Computed values

1. orthorhombic ordered Si₀.₅Ge₀.₂Sn₀.₃ (Imm2): DFT-r2SCAN lattice constant a 4.112 angstrom, b 4.115 angstrom, lattice constant c 29.25 angstrom
2. rhombohedral Ti₅Mo₂C₇ (R3̄m): DFT-r2SCAN lattice constant a 3.057 angstrom, lattice constant c 52.80 angstrom
3. rhombohedral In₄Al₂P₃As₃ (R3), Zn_Al defect (site 2 of 2), 1 in every 4 substituted: DFT-r2SCAN lattice constant a 7.103 angstrom, lattice constant c 20.58 angstrom, average bond length at the dopant site (4 nearest neighbors) 2.438 angstrom, volume change per atom -0.433 %
4. monoclinic LiSn₂BiSe₄ (P2/m), Zn_Bi defect, 1 in every 4 substituted: DFT-r2SCAN lattice constant a 7.175 angstrom, b 4.142 angstrom, lattice constant c 7.234 angstrom, average bond length at the dopant site (6 nearest neighbors) 2.763 angstrom, volume change per atom -2.052 %
5. Ga4BAs3Sb2 (Cm), Bi substituting for Sb (next to 2 B and 2 Ga), 1 in 10: DFT-r2SCAN lattice constant a 13.33 angstrom, b 4.012 angstrom, lattice constant c 9.834 angstrom, average bond length at the dopant site (4 nearest neighbors) 2.587 angstrom, volume change per atom 0.480 %
6. K3Ni2F7 (I4/mmm), Cs substituting for K (9-fold site), 1 in 6: DFT-r2SCAN (remark: not the ground state) lattice constant a 4.039 angstrom, lattice constant c 21.58 angstrom, average bond length at the dopant site (9 nearest neighbors) 2.901 angstrom, volume change per atom 4.320 %
7. rhombohedral Co₂Sb₃ (R3̄c): DFT-r2SCAN lattice constant a 6.484 angstrom, lattice constant c 15.72 angstrom, ρ 8.410 g/cm³, average nearest-neighbor distance ⟨dNN⟩ 2.506 angstrom, shortest nearest-neighbor distance 2.506 angstrom
8. hexagonal TiGa₆ (P6₃/mmc): DFT-r2SCAN lattice constant a 5.541 angstrom, lattice constant c 8.921 angstrom